Simulation summary

MACE-MPA-0+D3(BJ) (machine-learned potential) run on HfTiO4 [P21/c], (001) surface, 10.4 Å film finished: surface energy = 1.3 J/m2
WC run on hexagonal Ni3Zn2O8 [P63mc], neutral zinc vacancy (V_Zn) (6-fold site), 26-atom simulation cell finished: calculated gap between filled and empty levels = 0.000 eV
optB88-vdW run on trigonal Hf4Se3Te5 [P3m1], iodine at the tellurium position (I_Te) (site 1 of 5), site fraction 1/15 (remark: doubtful: the cell isn't fully relaxed) finished: density of states within about 0.4 eV of the Fermi level = 0.220 states/eV per atom
LDA run on orthorhombic GaAlAsP [I212121] (remark: doubtful: it includes the strain energy of another functional's geometry) finished: energy of mixing from GaAlAs2 and GaAlP2 in the P-4m2 structure = 2.880 meV/atom
r2SCAN run on MoSi2-type Hf2Cu [I4/mmm], (001) surface, 16.5 Å film finished: work function = 3.8 eV
PBEsol run on rhombohedral Ge4S7Se [R3m] finished: lattice constant a = 6.945 Å, lattice constant c = 16.78 Å
PBE run on epsilon-TaN [P-62m], (10-10) surface plane, 7.6 Å thick layer finished: surface energy = 2.7 J/m2
LDA run on cubic Ag4Br3Cl [Pm-3m] finished: formation energy = -0.5 eV/atom
PBEsol run on InGaN2 [Cm], (010) surface, 5.0 Å film finished: electron affinity = 4.7 eV
SCAN run on trigonal Ti3SnO8 [P3m1] (remark: doubtful: it includes the strain energy of another functional's geometry) finished: energy of mixing from TiO2 and SnO2 in the P63/mmc structure = -10.35 meV/atom
MACE-MPA-0+D3(BJ) (machine-learned potential) run on monoclinic PbSbS2Br [C2/m], (100) surface plane, 13.7 Å thick layer finished: surface energy = 0.4 J/m2
PBEsol run on W2Te3S, sheet finished: mean distance to the nearest neighbour = 2.595 Å, height between the outermost atoms = 4.222 Å, lattice constant a = 6.680 Å, lattice constant b = 12.18 Å, mean distance from Te to its 3 nearest neighbours = 2.745 Å, mean distance from S to its 3 nearest neighbours = 2.451 Å
LDA run on ZrTi4N5 [I4/mmm] finished: volume = 10 Å³/atom
TPSS run on GeS, sheet finished: ionization energy = 5.2 eV
MACE-MPA-0 (machine-learned potential) run on trigonal Ba2SrSn3O9 [P-3m1] finished: bulk modulus = 135 GPa
PBEsol run on trigonal CoNiCu [P3m1], (11-20) surface plane, 3.7 Å thick layer finished: density of states within about 0.2 eV of the Fermi level = 1.292 states/eV per atom, spin polarisation near the Fermi level = -72.87 %, largest spin moment on one atom = 1.873 μB